DFT results

With r2SCAN on HSE06 geometries, we obtain for Sn on Si's site next to a vacancy of O in α-quartz SiO2 in P3221 (charge +1, spin 1/2, about C1 symmetry, nucleus: O with 1 Si at 1.60 Å and 1 Sn at 1.93 Å, 1.93 Å from the atom with the most spin) (remark: this charge is never the stable one) a nuclear quadrupole coupling constant of ¹⁷O of -5.54 MHz and a spin-up minus spin-down electron count in the atom's Voronoi cell of 0.070 electrons.
Calculations on In replacing Al in α-aluminium oxide (charge -1, spin 1/2, about C3 symmetry, nucleus: O with 3 Al at 1.80 to 1.90 Å and 1 In at 2.10 Å, 2.1 Å from the atom with the most spin, mean of 3 alike) with DD-PBE0 on HSE06 geometries (remark: this charge is never the stable one; the sign means little, as η is near 1) yield a nuclear quadrupole coupling constant of ¹⁷O of 2.20 MHz.
With r2SCAN on HSE06 geometries, we obtain for a vacancy of Hf next to a vacancy of O in monoclinic HfO2 in P21/c (charge -1, spin 1/2, on the O site with 3 Hf at a mean 2.08 Å, about C1 symmetry, nucleus: O with 3 Hf at 2.05 to 2.15 Å, 2.59 Å from the atom with the most spin) (remark: this charge is never the stable one) a nuclear quadrupole coupling constant of ¹⁷O of 0.99 MHz and a spin-up minus spin-down electron count in the atom's Voronoi cell of 0.051 electrons.
Calculations on Ir replacing Ga in indium gallium zinc oxide (InGaZnO4) in P2/m (Ga and Zn ordered in rows, charge +1, spin 1/2, about Cs symmetry, nucleus: O with 1 Ir at 1.89 Å, 2 Zn at 2.05 to 2.07 Å and 1 Ga at 2.23 Å, 1.89 Å from the atom with the most spin) with r2SCAN on HSE06 geometries yield a nuclear quadrupole coupling constant of ¹⁷O of -8.32 MHz and a spin-up minus spin-down electron count in the atom's Voronoi cell of 0.124 electrons.
With DD-PBE0 on HSE06 geometries, we obtain for Cu replacing Ti in anatase titania (charge +1, spin 2, about Cs symmetry, nucleus: O with 2 Ti at 1.92 Å and 1 Cu at 1.96 Å, 1.96 Å from the atom with the most spin) (remark: a lower, rearranged state exists; the sign means little, as η is near 1) a nuclear quadrupole coupling constant of ¹⁷O of -4.12 MHz.
Calculations on Al replacing Zr in baddeleyite (zirconium oxide) (charge +1, spin 1, about C1 symmetry, nucleus: O with 3 Zr at 2.15 to 2.23 Å, 2.6 Å from the atom with the most spin) with r2SCAN on HSE06 geometries (remark: a lower, rearranged state exists) yield a nuclear quadrupole coupling constant of ¹⁷O of -11.1 MHz and a spin-up minus spin-down electron count in the atom's Voronoi cell of 0.694 electrons.
With r2SCAN on HSE06 geometries, we obtain for the complex formed by an O monovacancy and C replacing O in hafnium zirconate (HfZrO4) in Pc (polar orthorhombic phase, Hf and Zr in alternate (001) planes, charge -1, spin 1/2, on the O site with 1 Hf and 2 Zr at a mean 2.11 Å and the O site with 2 Hf and 2 Zr at a mean 2.19 Å, about C1 symmetry, nucleus: O with 2 Zr at 2.13 to 2.18 Å and 2 Hf at 2.13 to 2.28 Å, 2.18 Å from the atom with the most spin) (remark: this charge is never the stable one) a nuclear quadrupole coupling constant of ¹⁷O of -1.21 MHz and a spin-up minus spin-down electron count in the atom's Voronoi cell of 0.017 electrons.
With PBEsol on HSE06 geometries, we obtain for a Zr monovacancy in zircon-type ZrSiO4 (charge +1, spin 1/2, about C1 symmetry, nucleus: O with 1 Si at 1.63 Å and 2 Zr at 2.11 to 2.32 Å, 2.77 Å from the atom with the most spin) (remark: the state is in doubt; the sign means little, as η is near 1) a nuclear quadrupole coupling constant of ¹⁷O of 2.48 MHz.